Calculated properties

Pr2SeS2 in I-42d / HSE06+D3 (remark: 4f moments left out) / total magnetic moment per atom 0.00 μB/atom
CuBeGaSeS2 in Cc / r2SCAN+rVV10 / ρ_calc 4.41 g/cm³ / energy above the lowest-energy combination of other phases 58 meV/atom / cohesion energy 4.09 eV atom⁻¹
VW4As in I4/mmm / DFT (r2SCAN) / enthalpy of formation -0.12 eV atom⁻¹
Ba2IrO4 in I4/mmm / DFT (r2SCAN) / rigidity modulus 55 GPa / Young's modulus E 144 GPa
ZnScInSnO6 in R3 / DFT (r2SCAN) / rigidity modulus 78 GPa / Young's modulus E 205 GPa
tetragonal Mn2B in I4/mcm, (211) surface / DFT (r2SCAN) / DFT-r2SCAN adsorption energy of atomic hydrogen -0.76 eV / DFT-r2SCAN adsorption energy of atomic chlorine -1.68 eV / r2SCAN adsorption energy of H relative to that of Cl 0.93 eV
Li6MgTe4 (11-20) surface in P6_3mc / DFT (r2SCAN) / γ_surf 0.25 J/m²
Sr4Hf3Si(BO3)8 in P-1, (2-11) surface / r2SCAN+rVV10 (remark: about 0.7 eV less on a face of like energy) / semi-local DFT ionization potential (IP) 7.79 eV / semilocal EA 1.92 eV